Calculated properties

## Ti2Sn in I4/mmm, +3.6% shear strain between [001] and [100]
rev-vdW-DF2 results
calculated band gap E_g: 0.00 eV

## ZnAlPS in R3m, No. 160
CAM-B3LYP results
calculated band gap E_g: 5.92 eV

## In₂Ga₂AlSb₅ in I4̄m2, No. 119
HSE06 results
calculated band gap E_g: 0.73 eV

## Zn₃Cd in Pm3̄m, No. 221
HSE06 results
calculated band gap E_g: 0.00 eV

## Ti₃In in P4/mmm, No. 123
SOGGA results
calculated band gap E_g: 0.00 eV

## zinc-blende SiGe, [001], [110] shear strain component = +1.5%
vdW-DF-cx results
calculated band gap E_g: 0.57 eV
expt.: Si0.5Ge0.5 (alloy, amorphous): optical gap = 1.45 eV (film, hydrogenated a-Si,Ge:H, about 50 at.% Ge, glow discharge, Tauc plot)

## A-type La₂O₃, (101̄0) in-plane biaxial strain of +0.8%
mTASK results
calculated band gap E_g: 5.55 eV
expt.: unstrained La2O3 (P-3m1): band gap = 5.4 eV

## V₅Ni in P2/m, No. 10, (001) in-plane biaxial strain of +1.5%
r2SCAN+rVV10 results
calculated band gap E_g: 0.00 eV

## LaAu₂Zn₂B in P4/mmm, No. 123, in the LaRh₂Zn₂B lattice
AM05 results
calculated band gap E_g: 0.00 eV

## KNaIn₂Si₂ in P4mm, No. 99
HSE06 results
calculated band gap E_g: 0.00 eV

## TiBr₂ in R3m, No. 160, in the TiCl₂ lattice
LDA results
calculated band gap E_g: 0.42 eV

## AgCu₂AsO₄ in I4̄2m, No. 121
r2SCAN results
calculated band gap E_g: 0.00 eV

## CuSnPTe in R3m, No. 160, in the CuSnAsTe lattice
HSE12s results
calculated band gap E_g: 0.00 eV

## Mg₂SnGeAs₂P₂ in C2, No. 5
PBEsol results
calculated band gap E_g: 1.04 eV

## YGa₄BN₆ in P3m1, No. 156
HSE06 results
calculated band gap E_g: 2.75 eV

## Ga₆PAs₅ in P4̄m2, No. 115
HSE06 results
calculated band gap E_g: 1.60 eV